Computed values

* RbZnTiCl6 (C2): HSE06 hybrid DFT computed bandgap 2.84 eV